gaseous CF3CF2CHF2, name: 1,1,1,2,2,3,3-heptafluoropropane by G0W0@ωB97X-D3(BJ)//ωB97X-D3(BJ) → binding energy of occupied level 7 counted down from the HOMO, degenerate levels counted once 17.9 eV, binding energy of occupied level 8 counted down from the HOMO, degenerate levels counted once 19.7 eV
gaseous La(OMe)2, name: dimethoxolanthanum by G0W0@ωB97X-D3(BJ)//ωB97X-D3(BJ) (remark: not checked against measurements) → binding energy of occupied level 7 counted down from the HOMO, degenerate levels counted once 20.9 eV, binding energy of occupied level 8 counted down from the HOMO, degenerate levels counted once 21.2 eV, binding energy of occupied level 9 counted down from the HOMO, degenerate levels counted once 25.2 eV, binding energy of occupied level 10 counted down from the HOMO, degenerate levels counted once 25.4 eV, binding energy of occupied level 11 counted down from the HOMO, degenerate levels counted once 25.4 eV, binding energy of occupied level 12 counted down from the HOMO, degenerate levels counted once 29.7 eV
gaseous Ga(NCO)2, name: bis(isocyanato)gallium by G0W0@ωB97X-D3(BJ)//ωB97X-D3(BJ) (remark: not checked against measurements) → binding energy of occupied level 7 counted down from the HOMO, degenerate levels counted once 16.4 eV, binding energy of occupied level 8 counted down from the HOMO, degenerate levels counted once 17.3 eV, binding energy of occupied level 9 counted down from the HOMO, degenerate levels counted once 17.8 eV, binding energy of occupied level 10 counted down from the HOMO, degenerate levels counted once 18.8 eV, binding energy of occupied level 11 counted down from the HOMO, degenerate levels counted once 27.7 eV, binding energy of occupied level 12 counted down from the HOMO, degenerate levels counted once 29.0 eV
gaseous O2CH, name: the neutral radical of the formato ligand by G0W0@ωB97X-D3(BJ)//ωB97X-D3(BJ) (remark: not checked against measurements) → binding energy of occupied level 7 counted down from the HOMO, degenerate levels counted once 17.4 eV, binding energy of occupied level 8 counted down from the HOMO, degenerate levels counted once 17.9 eV, binding energy of occupied level 9 counted down from the HOMO, degenerate levels counted once 18.6 eV, binding energy of occupied level 10 counted down from the HOMO, degenerate levels counted once 20.4 eV, binding energy of occupied level 11 counted down from the HOMO, degenerate levels counted once 21.4 eV, binding energy of occupied level 12 counted down from the HOMO, degenerate levels counted once 32.3 eV